We ran PBE0 on Ca3(BO3)2 [R-3c] and found that its ΔHf is -3.01 eV/atom. Experiment gives it a formation enthalpy of -3420 kJ/mol (298 K). When PrEuTiO4 [Pccn] is calculated with r²SCAN+U, the ΔHf is -3.37 eV/atom. We ran DFT (r2SCAN) on Zn4MoN4 [Pmn21] and found that its ΔHf is -0.25 eV/atom. When triclinic CaPd5C3 [P1] is calculated with DFT (r2SCAN), the ΔHf is -0.19 eV/atom. We ran r²SCAN+rVV10 on rhombohedral TmWO3(PO4) [R-3m] and found that its ΔHf is -2.78 eV/atom. We ran r²SCAN+rVV10 on orthorhombic InSn3Sb [Imma] and found that its ΔHf is 0.04 eV/atom. We ran r²SCAN+rVV10 on monoclinic Ni2GaAlS5 [C2/m] and found that its ΔHf is -0.77 eV/atom. We ran DFT (r2SCAN) on triclinic Ta4Ge [P1] and found that its ΔHf is -0.21 eV/atom. We ran DFT (r2SCAN) on monoclinic Hf2GeO6 [C2/c] and found that its ΔHf is -3.12 eV/atom. When monoclinic CuV4O11 [Cm] is calculated with r²SCAN+U, the ΔHf is -2.09 eV/atom. When orthorhombic ordered Sc0.2In0.8N [Pmc21] is calculated with DFT (r2SCAN), the ΔHf is -0.46 eV/atom. When monoclinic Nb2FeCo [P2] is calculated with DFT (r2SCAN), the ΔHf is -0.07 eV/atom.